We ran MVS on FeCo2Al8 (space group Immm) (remark: not the ground state) and found that its DOS near EF (about ±0.4 eV) is 0.269 states/eV per atom, its spin polarization P close to the Fermi level is -7.19 % and its maximum local spin moment is 1.830 μ_B.
We ran vdW-DF2 on Nb4Mo2Si3Ge (space group Amm2, orthorhombic) and found that its DOS near EF (about ±0.4 eV) is 0.697 states/eV per atom and its enthalpy of mixing ΔH_mix from the P4/mbm end members Nb2MoSi2 and Nb2MoGe2 is 2.058 meV atom⁻¹.